Calculated properties

O3 S1 Zn4 (space group No. 121)
functional: r2SCAN
remark: no self-trapped carrier was found
self-trapping energy of the hole polaron: 0.00 eV

dithallium tritelluride (space group No. 15)
functional: r2SCAN
remark: no self-trapped carrier was found
self-trapping energy of the hole polaron: 0.00 eV